Simulation summary

AgGdGe28Te6Se24 (Pm) by DFT (r2SCAN) (remark: the magnetic order is undecided) => net magnetic moment 0.1 μB per atom
thallium gallium titanium oxide (Tl9GaTi3O12) (P21) by DFT (r2SCAN) => formation energy -1.8 eV per atom
erbium nickel iodide (Er6NiI10) (P-1) by r2SCAN+rVV10 => density 6.44 g/cm³, energy above competing phases -14 meV/atom
In2Sc3Ag2Li3O10 (P-3m1), (0001) facet by DFT (r2SCAN) (remark: may be polar) => surface energy 2.1 J/m²
YbAgGa2 intermetallic (Pnma) by DFT (r2SCAN) => density 9.11 g/cm³, energy above competing phases -7 meV/atom, cohesive energy 3.15 eV/atom, states at Fermi level 0.64 per eV per atom
Ta4TeSe7S (P3m1) by r2SCAN+D4 => net magnetic moment 0.0 μB per atom
hafnium tantalum nitride (HfTaN3) (R3c), (11-20) facet by DFT (r2SCAN) (remark: perhaps lowered by a distortion) => surface energy 1.9 J/m²
Sr11EuBi12Cu12S36 (Pm) by r2SCANh => formation energy -1.1 eV per atom